Computed values

formula & symmetry & case & functional & remark & result \\
\hline
amorphous InGaZnO4 of low density (5.24 g/cm³) & - & Ga atom (bonded to 4 O at 1.82 to 1.88 Å), defect-free, quenched sample 8 & HSE06 on r2SCAN geometries & such values missed their lab check; a learned potential made the glass; the sign means little, as η is near 1 & quadrupole coupling C_Q of ⁷¹Ga -8.5 MHz \\
clean (0001) surface of ruthenium & - & reaction [C5H7O2]* + Ru(tmm)(CO)3 → [C5H7O2]Ru(tmm)(CO)2* + CO (Ru(tmm)(CO)3 = tricarbonyl(trimethylenemethane)ruthenium) at a full inhibitor layer of acetylacetone (enol) (bound by Hacac → C5H7O2* + ½ H2; 2.5 per nm²), cell footprint 1.57 nm² & rev-vdW-DF2//r2SCAN+rVV10 & not checked against measurements & transition-state energy (relative to the separated reactants) 1.18 eV; activation barrier (from the adsorbed state) 1.66 eV; reaction energy (from the separated reactants to the adsorbed products) 0.96 eV; reaction energy (from the separated reactants to the separated products) 1.15 eV \\
porous OSG (SiCOH) with CH3/Si = 2/3 (Si27C18O45H54 cell) & - & one CO2 molecule, site of lowest insertion energy in one supercell, nearest atom of the unperturbed glass 2.71 Å from its center, tightest contact O–H 2.76 Å, thermal motion neglected & r2SCAN+rVV10 & the glass is a bond-switching model & harmonic wavenumber of the guest with the glass held still (highest mode) 2410 cm-1; harmonic wavenumber of the guest with the glass held still (2nd highest mode) 1350 cm-1; harmonic wavenumber of the guest with the glass held still (3rd highest mode) 640 cm-1; harmonic wavenumber of the guest with the glass held still (4th highest mode) 630 cm-1; harmonic wavenumber of the guest with the glass held still (5th highest mode) 120 cm-1; harmonic wavenumber of the guest with the glass held still (6th highest mode) 90 cm-1 \\
O-site N dopant in a-In2O3 & - & oxygen position formerly bound to four indium atoms at 2.12, 2.15, 2.17 and 2.47 Å, Fermi level at the bottom of the conduction band, relative to half a molecule each of N2 and O2 & r2SCAN & a learned potential made the glass; not checked against measurements, and a related check on crystals missed; a single hole may be bound too weakly; one site in one model & formation energy (charge 0) 4.60 eV \\
gaseous NEt2 & - & name: diethylaminyl radical & ωB97M-V//ωB97X-D3(BJ) & - & N 2p share of the orbital emptied by vertical ionization 73 %; H 1s share of the orbital emptied by vertical ionization 22 %; C 2p share of the orbital emptied by vertical ionization 4 %; root-mean-square radius of the orbital emptied by vertical ionization 1.4 Å \\
quartz (silicon dioxide) & P3221, no. 154 & Zr-for-Si substitution complexed with a C-for-Si substitution, charge 0, C1 symmetry, atom: the defect's C, with 4 O as neighbours & r2SCAN & the structure may be metastable in r2SCAN & single-atom (Einstein) wavenumber (stiffest axis, with all other atoms held) 996 cm-1; single-atom (Einstein) wavenumber (middle axis, with all other atoms held) 959 cm-1; single-atom (Einstein) wavenumber (softest axis, with all other atoms held) 914 cm-1 \\
B + As system (two neutral atoms in free space) & - & most stable electronic state found within the spin-unrestricted approach & scalar-relativistic r2SCAN & - & expectation value of S² (0.1 Å apart) 0.68; expectation value of S² (0.125 Å apart) 0.00; expectation value of S² (0.15 Å apart) 0.00; expectation value of S² (0.2 Å apart) 0.00; expectation value of S² (0.25 Å apart) 0.00; expectation value of S² (0.3 Å apart) 0.00 \\
gaseous Zr(OEt)2 & - & name: diethoxozirconium & ωB97M-V//ωB97X-D3(BJ) & a ground state's spin is unsure; spin-contaminated & electronic energy of the triplet relative to the singlet 0.13 eV \\
m-zirconium oxide & - & O vacancy complexed with the O vacancy, lowest formation energy configuration for each q & r2SCAN & not checked against measurements & relaxation volume (charge -1, Fermi level at the valence band top) -0.4 Å³; relaxation volume (charge -1, Fermi level at the conduction band bottom) -0.6 Å³ \\
Ge-substituted Pca2₁ Hf0.5Zr0.5O2, 6.25% of cation sites & - & Hf15Zr15Ge2O64 SQS (one configuration), (111) film, in-plane strain +1% biaxial, single domain, long axis labelled 1, polarization axis labelled 3 with its sense taken from the fluorite parent & r2SCAN & not checked against measurements & piezoelectric constant d33,f of a clamped film (along its normal) -3.74 pm/V \\
(CH3)3CN(ads) → CH3C(CH2)(CH3)N(ads) + H(ads) on the Mo(111) surface & - & - & RPBE//rev-vdW-DF2 & - & activation barrier from the adsorbed reactant 0.81 eV \\
gaseous triethylantimony (SbEt3) & - & Sb atom (bonded to 3 C), isolated molecule & r2SCAN ΔSCF on r2SCAN+rVV10 geometries & its lab check passed, but lacked some of these elements & core-level Sb 3d5/2 binding-energy shift (relative to Sb bonded to 3 H in gaseous SbH3) -1.61 eV; initial-state part of the Sb 3d5/2 shift (relative to Sb bonded to 3 H in gaseous SbH3) -0.84 eV; final-state (screening) part of the Sb 3d5/2 shift (relative to Sb bonded to 3 H in gaseous SbH3) -0.77 eV \\